AgBiOTe (#129); DFT (PBEsol); G_Hill 34.80 GPa; VRH Young's modulus 90.56 GPa; C11 127.9 GPa; C12 64.42 GPa; C13 52.96 GPa; C33 97.23 GPa